First-principles data

We ran ωB97M-V//ωB97X-D3(BJ) on gaseous IrO(OH) (name: hydroxooxoiridium) and found that its Ir 6s AO contribution to the ionized MO (vertical ionization) is 52 %, its Ir 5d AO contribution to the ionized MO (vertical ionization) is 35 %, its O 2p AO contribution to the ionized MO (vertical ionization) is 12 % and its root-mean-square orbital radius r_rms of the electron removed by vertical ionization is 1.4 angstrom.
We ran ωB97M-V//ωB97X-D3(BJ) on gaseous IrOF (name: fluorooxoiridium) and found that its Ir 6s AO contribution to the ionized MO (vertical ionization) is 53 %, its Ir 5d AO contribution to the ionized MO (vertical ionization) is 35 %, its O 2p AO contribution to the ionized MO (vertical ionization) is 10 % and its root-mean-square orbital radius r_rms of the electron removed by vertical ionization is 1.4 angstrom.
When gaseous IrO2 (name: iridium dioxide) is calculated with ωB97M-V//ωB97X-D3(BJ), the Ir 6s AO contribution to the ionized MO (vertical ionization) is 53 %, the Ir 5d AO contribution to the ionized MO (vertical ionization) is 31 %, the O 2p AO contribution to the ionized MO (vertical ionization) is 15 % and the root-mean-square orbital radius r_rms of the electron removed by vertical ionization is 1.4 angstrom.